crystal; space group; case; experiment; method; remark; result
TaKAs2; I-42d; (001)-plane biaxial strain: +1.6%, cell clamped out of plane; -; GW (G₀W₀@HSE06); -; calculated band gap 1.08 eV
Mo3TiSe2Te6; P3m1; -; -; LAK; -; density of states within about 0.4 eV of the Fermi level 0.226 states/eV per atom
In2Au3Sc2; R-3m; constrained to the Sc2Rh3In2 lattice; -; N12; -; density of states within about 0.2 eV of the Fermi level 0.572 states/eV per atom
ordered ZnS0.8Te0.2; R3m; -; -; Stillinger-Weber (force field); -; lowest optical phonon at the zone centre (negative if imaginary) 45.39 cm⁻¹
ZrMg2O4; C2/m; -; -; DFT (PBEsol); -; volume 12.9 Å³ per atom
gallium oxide; R3m; -; -; PBEsol+D3(BJ); doubtful: it includes the strain energy of another functional's geometry; energy relative to the C2/m structure 52.02 meV/atom
ZnGa2STe2Se; P1; +1.6% biaxial strain in the (100) plane, other dimensions held; -; DFT (r2SCAN); -; "mean distance to the nearest neighbour 2.441 Å; shortest distance from S to its first shell of neighbours 2.327 Å; longest distance from S to its first shell of neighbours 2.404 Å"
monoclinic nickel diphosphide; C2/c; -1.5% (010) biaxial strain; unstrained NiP2 (C2/c): optical gap = 0.73 eV (300 K, direct); GAM; -; calculated band gap 0.56 eV
BiInS4; P2/c; -; -; hybrid DFT (HSE06); -; calculated band gap 0.54 eV
CaMgO2; Pmmn; +0.8% biaxial strain in the (001) plane; -; DFT (r2SCAN); -; static dielectric constant 63.3
BAl3P3As; Pmm2; -; -; PET-OMat-S (machine-learned potential); -; volume 19.0 Å³ per atom
wurtzite BeSe; P63mc; -1.5% biaxial strain in the (11-20) plane; -; DFT (r2SCAN); -; "energy relative to the unstrained cell 4.637 meV/atom; mean in-plane stress, positive in tension -2.847 GPa"
Hf2Ti2C; P-3m1; -; -; MACE-MPA-0 (machine-learned potential); -; "shear modulus (Hill average) 47.17 GPa; Young's modulus (Hill average) 125.0 GPa; elastic constant C11 207.8 GPa; elastic constant C12 89.89 GPa; elastic constant C13 69.28 GPa; elastic constant C33 198.4 GPa"
InGaAl2P4; P-42m; +0.8% uniaxial strain along [001]; -; PBEsol on HSE06 bands+SOC; -; "hole mobility at 300 K (mean over directions) 157.0 cm²/(V s); hole mobility at 300 K (along the stress) 143.6 cm²/(V s); hole mobility at 300 K (across the stress, on average) 163.7 cm²/(V s)"
Zn3Hg3SeTe5; P3m1; -; -; PET-MAD-S 1.6 (machine-learned potential); -; "elastic constant C44 15.13 GPa; Poisson's ratio (Hill average) 0.326; longitudinal speed of sound in a polycrystal 3.139 km/s; transverse speed of sound in a polycrystal 1.596 km/s; elastic Debye temperature 169.6 K"
CdSn4Te5; I4/m; -; -; MVS; -; density of states within about 0.2 eV of the Fermi level 0.083 states/eV per atom
Hg3BeTe4; I-42m; -; -; DFT (LDA); -; volume 30.0 Å³ per atom
Hf3MgAs4; Pm-3m; -; -; vdW-DF3-opt1; -; lowest optical phonon at the zone centre (negative if imaginary) 45.42 cm⁻¹
Ba3TiS4O; R3m; -; -; hybrid DFT (HSE06); without LO-TO splitting; highest zone-center phonon 800 cm⁻¹
Sn8Cu2AgIn; I4/mmm; -; -; hybrid DFT (HSE06); without LO-TO splitting; highest zone-center phonon 148 cm⁻¹
SnAlMg4; P4/mmm; -; -; PET-OMAD-S (machine-learned potential); -; volume 24.8 Å³ per atom
layered lithium cobalt oxide; R-3m; +3.6% strain along [1-100], no Poisson relaxation; -; hybrid DFT (HSE06); -; calculated band gap 4.06 eV
Nb3TaC3; R3m; -; -; DFT (PBEsol); -; "elastic constant C44 109.3 GPa; Poisson's ratio (Hill average) 0.280; longitudinal speed of sound in a polycrystal 6.973 km/s; transverse speed of sound in a polycrystal 3.857 km/s; elastic Debye temperature 555.8 K"
Li2K2SSe; P4mm; -; -; optB88-vdW; -; formation energy -1.39 eV per atom